Computed values

Calculations on Sr4Al6CrO16 (I-4m2) with r2SCAN meta-GGA yield an Al 3p electron count per atom (filled states) of 0.7, a mean energy of the filled aluminum 3p states measured from the valence band edge of -2.94 eV, a Cr 3d electron count per atom (filled states) of 3.9, a mean energy of the filled chromium 3d states measured from the valence band edge of -3.70 eV, an O 2p electron count per atom (filled states) of 5.2 and a mean energy of the filled oxygen 2p states measured from the valence band edge of -1.99 eV.